DFT results

BiY<sub>3</sub>O<sub>3</sub> [No. 12], V<sub>O</sub>, 4i Wyckoff site with reduced coordinates (0.34, 0, 0.99) | r²SCAN with HSE06 band edges (remark: further charges may be stable) | unpaired electrons (charge 0): 0.00 | unpaired electrons (charge -1): 1 | unpaired electrons (charge -2): 0.00
triclinic CaSi<sub>2</sub>O<sub>5</sub>, Si<sub>i</sub> | r²SCAN with HSE06 band edges | unpaired electrons (charge +4): 0.00 | unpaired electrons (charge +3): 1 | unpaired electrons (charge +2): 0.00 | unpaired electrons (charge +1): 1 | unpaired electrons (charge 0): 0.00 | unpaired electrons (charge -1): 1